Computed values

Compound	Symmetry	System	Theory	Result	lab value
Fe3Co2Ni	P2/m	-1% biaxial strain in the (100) plane	MACE-MPA-0 (machine-learned potential)	mean atomic volume 11.5 Å3/atom	-
MgZnO2	P-4m2	-	DFT-PBE	harmonic average of the effective mass of holes over crystal directions 0.842 m0	-
HfTaC2	P4/mmm	-	DFT-PBE	mass density 13.48 g/cc; mean nearest-neighbor separation 2.270 Å; lattice parameter a 3.225 Å; c-axis lattice parameter 4.539 Å; average Ta-site bond length (6 nearest neighbors) 2.277 Å	Ta0.5Hf0.5C (alloy, rock salt, Fm-3m): density = 13.6 g/cm³ (X-ray diffraction)
WO2	P63/mmc	-	PBE+D3(BJ)	mass density 10.29 g/cc; mean nearest-neighbor separation 2.051 Å; lattice parameter a 2.831 Å; c-axis lattice parameter 10.04 Å; average O-site bond length (3 nearest neighbors) 2.051 Å	WO2 (P21/c): density = 10.8 g/cm³